## amorphous InGaZnO4 generated with a cooling rate of 270 K/ps, Ga atom (bonded to 4 O; 2.50 Å from the defect) at interstitial H (charge -1; as H on metal; nearest metals Ga at 1.7 Å, Ga at 1.8 Å, Ga at 2.5 Å, In at 2.8 Å and Ga at 3.2 Å)
r²SCAN results
remark: not checked against measurements; a learned potential made the glass; usually not the lowest form at this charge; includes a lasting rearrangement of the glass; without the cell's charged background, about 0.2 eV higher per unit of positive charge; with the core hole its sign may differ
initial-state ΔBE(Ga 1s) vs. the Ga mean in the defect-free film: 0.31 eV
Ga 1s binding energy shift in the initial-state approximation, relative to the same atom without the defect: 0.31 eV